Calculated properties

At the DD-PBE0 level, Eu replacing La (EuLa) in Ba2LaTaO6 [R-3] (1 in 4) (remark: doubtful) shows a computed widest gap near the Fermi level of 3.990 eV and a computed gap between filled and empty levels of 3.990 eV.
At the SCAN+rVV10 level, Ca replacing Rb (CaRb) in RbTe [Pbam] (1 in 16) (remark: doubtful: the cells may be in different spin or electronic states, so their differences needn't come from the stated change) shows a computed widest gap near the Fermi level of 0.507 eV.